Calculated properties

DFT-r2SCAN gives elpasolite Cs2NaLaI6 a density of 4.03 g/cm³, an energy above competing phases of 17 meV/atom and a cohesive energy of 3.12 eV/atom. As measured, Cs2NaLaI6 (elpasolite) has a density of 4.2 g/cm³ (approximate value, Ce-doped).
DFT-PBEsol gives Y2MgTe2 (P4/nmm, no. 129) a density of 5.70 g/cm³ and a states at Fermi level of 0.44 per eV per atom.
r2SCAN+rVV10 gives ordered Na0.2Li0.8I (Cmc2_1, no. 36) a formation energy of -1.36 eV per atom.
r2SCAN+rVV10 predicts that ordered K0.5Na0.5Te (P6_3/mmc, no. 194) has a mean electron effective mass of 0.38 electron masses.